Calculations on solid Ti(C11H19O4)2(NMe2)2 (C11H19O4 has SMILES CC(C)(C)OC(=O)C=C([O-])OC(C)(C)C) (molecular crystal, space group P-1, Z = 4 in the primitive cell) with PBE0-D4//rev-vdW-DF2 (remark: the same calculation in rev-vdW-DF2 missed its lab check on differences between like compounds) yield a static sublimation energy without vibrational contributions of 117.8 kJ/mol, a Δ_subH at 298 K (approximated by static Δ_subE − 2RT) of 112.8 kJ/mol and a D4 contribution to ΔE_sub (static) of 140.1 kJ/mol.